Simulation summary

A substitutional Ag impurity at the Au site (Ag_Au) in tetragonal GaAu2MgBa (I-4m2) (1 in every 10 substituted) was studied in DFT-PBEsol, where its substitution energy equals 0.85 eV.